Simulation summary

formula, space group, case, method, remark, defect formation enthalpy ΔH_f [eV]
La5Si3O, Fmmm, "neutral La vacancy (14-fold site), 36-atom cell, from the pure elements", HSE, doubtful: it includes the strain energy of another functional's geometry, 0.91
Hg3Zn5S5Se3, P3m1, "neutral Se vacancy (next to 4 Zn), 48-atom cell, from the pure elements", r2SCAN+D4, -, 3.98
MnZnCr4S8, F-43m, "neutral zinc-on-chromium antisite, 28-atom cell, from the pure elements", HSE, doubtful: it includes the strain energy of another functional's geometry, 2.68
La2Pd5Ge2, P4/mmm, "neutral missing palladium atom (14-fold site), 36-atom cell, from the pure elements", PET-OMat-S (machine-learned potential), -, 1.58